crystal, space group, case, method, remark, result
gaseous TaF5(PH3), -, -, PBE0-D3(BJ), -, μ 4.28 D; HOMO level -9.59 eV; calculated E_gap (HOMO-LUMO) 7.77 eV; zero-point vibrational correction 99.3 kJ mol⁻¹; standard molar entropy at 298 K 440 J/(mol K); harmonic vibrational frequency of the most intense IR band 645 cm^-1
an isolated pair of neutral Br and Mo atoms, -, "lowest electronic state found, classical scattering by the repulsive part of the potential, Mo striking Br at rest, by laboratory energy", scalar-relativistic r²SCAN, not checked against measurements, stopping cross section due to elastic nuclear collisions at 220 eV 517 eV Å²; stopping cross section due to elastic nuclear collisions at 660 eV 970 eV Å²; stopping cross section due to elastic nuclear collisions at 2201 eV 1710 eV Å²; stopping cross section due to elastic nuclear collisions at 6602 eV 2710 eV Å²
amorphous HfO2 with a surface OH density of 6.7 nm⁻², -, "C atom (bonded to 3 H and Si; one of 3 alike) of intact adsorbed SiMe3(OEt), adsorption density 0.84 nm⁻²", r²SCAN ΔSCF on r²SCAN+rVV10 geometries, "its lab check passed, but had no case like this; one small patch, and a learned potential made the glass", "C 1s BE (vs. E_vac of the adsorbate-free surface, one-point calibration to experiment) 288.81 eV"
bare W(110) surface, -, "reaction Hf(NEtMe)4 → Hf(NEtMe)3* + NEtMe* (Hf(NEtMe)4 = tetrakis(ethylmethylamido)hafnium) at a full inhibitor layer of 3-hexyne (bound by hexyne → C6H9* + ½ H2; 3.4 per nm²), simulation cell cross-section 1.48 nm²", rev-vdW-DF2//r²SCAN+rVV10, "not checked against measurements; from a constrained structure, not a true saddle", "transition-state energy relative to the separated reactants 5.06 eV; barrier height measured from the adsorbed state 5.78 eV; transition-state energy difference between the inhibited and uninhibited surfaces (inhibited − uninhibited, each at its best site) 7.76 eV"
hydrogen interstitial (H_i) in amorphous In-Zn oxide with In:Zn = 1:1, -, 162-atom model no. 5, DD-PBE0 + transition-state theory with r²SCAN prefactors, "a learned potential made the glass; the activation energy is too high, to judge by measurements", base-10 logarithm of the defect diffusivity in cm²/s at 100 °C in the +1 charge state -19.0; base-10 logarithm of the defect diffusivity in cm²/s at 200 °C in the +1 charge state -15.1; base-10 logarithm of the defect diffusivity in cm²/s at 300 °C in the +1 charge state -12.6; base-10 logarithm of the defect diffusivity in cm²/s at 400 °C in the +1 charge state -10.9
"Si–I pair (neutral atoms, isolated)", -, "state: lowest found, energy reference: free atoms", scalar-relativistic LDA, not checked against measurements, pair potential V(r) at r = 1.2 Å 60.99 eV; pair potential V(r) at r = 1.3 Å 41.40 eV; pair potential V(r) at r = 1.4 Å 27.29 eV; pair potential V(r) at r = 1.5 Å 17.17 eV; pair potential V(r) at r = 1.6 Å 10.02 eV; pair potential V(r) at r = 1.8 Å 1.631 eV
silicon nitride, -, "primary N recoil, β phase of Si3N4, site on a 3-fold axis coordinated by 3 Si, 182 atoms, T = 0 K, knock-on tilted about 3° from [11-20] and at 22° to a bond vector from the site, aimed 0.2 Å wide of the N atom 4.8 Å ahead", r²SCAN molecular dynamics, not checked against measurements, threshold displacement energy for any permanent damage 31.1 eV; displacement threshold Td for generating any Frenkel pair 31.1 eV
amorphous InGaZnO4 of low density (4.75 g/cm³), -, "Ga atom (bonded to 4 O; 2.26 Å from the defect) at interstitial H (charge -1; as a hydroxyl; nearest metals Ga at 2.3 Å, Zn at 2.4 Å, In at 2.6 Å, Zn at 2.9 Å and In at 3.0 Å)", HSE06 on r²SCAN geometries, "such values missed their lab check; a learned potential made the glass; metals trap two of the electrons, and in HSE06 such forms are almost never as stable as charge +1", C_Q(⁷¹Ga) -19.2 MHz
diamond cubic Si, Fd-3m, "interstitial Ir, in its lowest form at each charge", HSE06 hybrid DFT, -, "V_rel (q = 0) 11.7 Å3; lower bound over defect orientations of the formation energy change per unit tensile biaxial strain in the (001) plane, defect charge 0 -104 meV/%; maximum dE_f/dε over defect orientations for biaxial tensile strain in the (001) plane, charge state 0 -62 meV/%; dE_f/dε for uniaxial stress ∥ [110] (ε > 0 in tension, q = 0, min. over orientations) -64 meV/%; maximum ∂E_form/∂ε over orientations, uniaxial tension along [110] with lateral relaxation, charge state 0 -15 meV/%"
the reaction SiF3N(CH3)2* → SiF2N(CH3)2* + F* on Ni-terminated δ-Ni2Si(100) (axes b < a < c), -, -, rev-vdW-DF2, this method missed its lab check, energy barrier for the surface reaction from the adsorbed initial state 0.95 eV; energy of the activated complex relative to the reactant in the gas phase -0.15 eV
gallium nitride, -, "nickel-on-gallium substitution, charge -1, spin 1, about C1 symmetry, nucleus: N with 3 Ga at 1.90 to 1.92 Å and 1 Ni at 2.01 Å, 2.01 Å from the atom with the most spin, the lower in isotropic coupling's size of 2 such", r²SCAN on HSE06 geometries, -, ¹⁴N NQCC -0.82 MHz; spin-up minus spin-down electron count in the atom's Voronoi cell 0.080 electrons
Mn_4 on clean AlN(10-10), -, "best structure from the search, no reaction with the substrate", GGA-PBEsol, the same calculation in r2SCAN+rVV10 missed its lab check; its magnetic state differs between methods; the flat form isn't level, "binding energy per atom relative to isolated adatoms (positive = bound) 0.60 eV; single-atom removal energy, referenced to an isolated adatom on the surface 0.97 eV; Eb/n relative to isolated gas-phase atoms (positive = bound) 2.95 eV; E_frag (2 + 2 atoms, fragments adsorbed) 0.63 eV"
Co(tmeda) adsorbed on Si-terminated CoSi2(111), -, tmeda: tetramethylethylenediamine, rev-vdW-DF2, -, net QTAIM charge on the adsorbate 0.08 e; ΔΦ upon adsorption (1 adsorbate per 1.12 nm²) -1.87 eV; largest harmonic frequency of the adsorbed species 3050 cm^-1
BiPd, P63/mmc, -, r2SCAN meta-GGA, not checked against measurements, "total Fermi surface area, summed over both spins 29.2 Å⁻²; ⟨vF⟩ 10.6 ×10⁵ m/s; g(EF), electronic density of states per atom at the Fermi level 0.412 states/(eV atom)"
LiRh2Si2, P4/mbm, r2SCAN structure, HSE06 + Boltzmann transport with a constant relaxation time, the same calculation in r2SCAN missed its lab check on Hall coefficients for a constant mean free path; the mean Hall coefficient's sign depends on the scattering that is assumed, "ordinary RH (B ∥ a, B → 0, 295 K) 0.571 ×10⁻¹⁰ m³/C; 295 K low-field ordinary Hall coefficient (B along c, electrons negative, holes positive) -6.69 ×10⁻¹⁰ m³/C; 295 K ordinary Hall coeff. (low field, avg. over directions, − for electrons, + for holes) -1.85 ×10⁻¹⁰ m³/C"
Ti3AlC(001)/a-HfO2/Ti3AlC(001) stack, -, Al atom (bonded to 1 O at 1.85 Å and 7 Ti at 2.85 to 3.22 Å; in the electrode's outer plane) in a stack, PBEsol ΔSCF on r²SCAN geometries, atoms' shifts narrowly missed their lab check; one small model of the interface; the stack's own moments are left out, "XPS binding energy of Al 2p with respect to the Fermi level, calibrated to a single experimental line 73.15 eV"